DFT results

crystal  space group  case  functional  V/N [Å3/atom]
Ti$_{2}$NiZn$_{5}$  I4/mmm, no. 139  -  HISS  14.1
La$_{3}$Ag$_{3}$Bi$_{4}$  I-43d, no. 220  -  PBEsol  27.0
Sr2CaRuO6  I4/m  -0.8% biaxial strain in the (001) plane  MACE-MPA-0 (machine-learned potential)  14.0
LiY2RuO6  C2/m  -  SevenNet-l3i5 (machine-learned potential)  11.9
V$_{2}$MoCrN$_{4}$  P-6m2, no. 187  -  r2SCAN  8.8
Cs$_{3}$CrO$_{8}$  I-42m, no. 121  -  PBEsol  17.7
HfTi$_{4}$MoSi$_{4}$  P4/m, no. 83  -  r2SCAN  15.3
CoNi$_{2}$Sb$_{8}$  P-1, no. 2  -  BEEF-vdW  23.2